We ran r²SCAN on a (211)-oriented surface of tetragonal La₂MgSi₂ [No. 127] and found that its work function φ is 3.16 eV.

We ran DFT-LDA on the (2-1-12) surface of WAlSi [P3212] and found that its work function φ is 4.75 eV.

When a (112)-oriented surface of tetragonal PrPdSb₂ [No. 129] is calculated with r²SCAN, the work function φ is 4.14 eV.

When the (101) surface of TiNi2Rh [P4/mmm] is calculated with r²SCAN, the work function φ is 4.11 eV.

We ran r²SCAN on a (112̄1)-oriented surface of hexagonal LuRu₃B₂ [No. 191] and found that its work function φ is 4.31 eV.

We ran r²SCAN on a (031)-oriented surface of orthorhombic Pd₃B [No. 62] and found that its work function φ is 4.96 eV.

We ran r²SCAN on a (100)-oriented surface of C15 MgCu₂ and found that its work function φ is 3.92 eV.

When a (210)-oriented surface of tetragonal HfTe₄ [No. 124] is calculated with r²SCAN, the work function φ is 4.62 eV.

When a (100)-oriented surface of orthorhombic LaTiO₃ is calculated with r2SCAN+rVV10, the work function φ is 2.89 eV.

We ran GGA-PBEsol on the (10-13) surface of Y2ScS3 [P-3m1] and found that its work function φ is 3.04 eV.

We ran r2SCAN+rVV10 on a (11̄0)-oriented surface of triclinic CaAs₂P [No. 2] and found that its work function φ is 4.84 eV.

We ran r²SCAN on a (110)-oriented surface of B2 IrAl and found that its work function φ is 5.10 eV.

We ran r²SCAN on a (213̄0)-oriented surface of hexagonal Zr₅RuSb₃ [No. 193] and found that its work function φ is 3.89 eV.

When the (110) surface of AcGe2 [I41/amd] is calculated with r²SCAN, the work function φ is 3.40 eV.

We ran r²SCAN on a (105)-oriented surface of orthorhombic La₅Sb₄Te [No. 71] and found that its work function φ is 3.34 eV.

We ran r²SCAN on a (101)-oriented surface of orthorhombic ErCoSi [No. 62] and found that its work function φ is 2.96 eV.

We ran GGA-PBEsol on a (210)-oriented surface of tetragonal ScHf₄TaGe₄ [No. 83] and found that its work function φ is 3.94 eV.

We ran r2SCAN+rVV10 on a (0001)-oriented surface of hexagonal Zr₅CuSb₃ [No. 193] and found that its work function φ is 3.34 eV.

We ran r²SCAN on a (201̄)-oriented surface of monoclinic La₃Pd₄Ga₇ [No. 12] and found that its work function φ is 3.75 eV.

When the (10-10) surface of SrPd2Zn3 [P6/mmm] is calculated with r²SCAN, the work function φ is 2.52 eV.

We ran r²SCAN on a (210)-oriented surface of cubic NiZnSn [No. 216] (spin-paired calculation) and found that its work function φ is 4.38 eV.

We ran r²SCAN on a (010)-oriented surface of monoclinic Nb₂VC₂ [No. 12] and found that its work function φ is 4.14 eV.

When a (221)-oriented surface of orthorhombic Pt₅ZnAl₂ [No. 65] is calculated with RPBE, the work function φ is 4.94 eV.

When the (010) surface of ZrNb2C3 [Immm] is calculated with r²SCAN, the work function φ is 3.41 eV.

When a (011̄8)-oriented surface of rhombohedral AlGeO₂ [No. 166] is calculated with r²SCAN, the work function φ is 4.51 eV.

When a (112̄0)-oriented surface of rhombohedral Ta₂Nb₃Mo₂ [No. 166] is calculated with r²SCAN, the work function φ is 4.64 eV.

When the (101) surface of TiPdGe [Pnma] is calculated with r²SCAN, the work function φ is 4.10 eV.

When a (0001)-oriented surface of trigonal Pt₂InTe₃ [No. 164] is calculated with r2SCAN+rVV10, the work function φ is 4.47 eV.

We ran GGA-PBEsol on a (010)-oriented surface of post-perovskite NaIrO₃ and found that its work function φ is 2.12 eV.

We ran r²SCAN on a (112̄0)-oriented surface of hexagonal ZrTi₂ [No. 191] and found that its work function φ is 4.14 eV.

We ran r²SCAN on the (01-15) surface of Nb6Cr7 [R-3m] and found that its work function φ is 4.00 eV.

When a (201̄)-oriented surface of monoclinic Li₃LaPd₂ [No. 12] is calculated with r²SCAN, the work function φ is 2.68 eV.